First-principles data

r2SCAN+rVV10 predicts that an isolated cobalt adatom on the (111) surface of aluminum subjected to 1.5% tensile biaxial strain (remark: this method missed its lab check on metal adatoms; the adatom is metastable, as it's lower once it enters or rearranges the surface; functionals disagree on its spin) has an adatom adsorption energy E_ads (gas-phase atom as zero, negative if bound) of -3.230 eV.
r2SCAN with a full core hole predicts that an O atom (neighbours Zn at 1.91 Å (which has 4 O), Zn at 2.00 Å (4 O), Zn at 2.01 Å (4 O), Zn at 2.05 Å (4 O)) in amorphous In-Zn oxide (In:Zn = 1:5) (defect-free, quenched sample 2, 1 eV broadening, energy scale calibrated to ZnO's measured peak) (remark: such values missed their lab check; a learned potential made the glass) has an O K-edge onset energy (σ = 0.25 Mb) of 531.85 eV, a center of mass of the O K-edge XAS spectrum between 528 and 548 eV of 538.84 eV, an O K-edge XAS peak position (1st of 3 peaks) of 534.7 eV, a photon energy of O K-edge absorption peak 2 of 3 of 537.0 eV and an O K-edge XANES peak position (peak 3 of 3) of 544.0 eV.
ωB97X-D3(BJ) gives the transition state of the gas-phase reaction MoCp2 + Si(OH)(OSiH3)3 → MoH(OSi(OSiH3)3)Cp2 (triplet path; second reactant: a molecular model of a lone silanol; surface modeled: silica) an unsigned imaginary frequency νi of 716 cm-1, a Hirshfeld charge of the first reactant fragment of 0.57 e and a total spin population on the atoms of the first reactant of 1.87.
r2SCAN gives P on Al's site in AlSb [F-43m] (charge +1, 1 unpaired electron) a distance of the phosphorus atom from its nominal lattice position of 0.01 Å.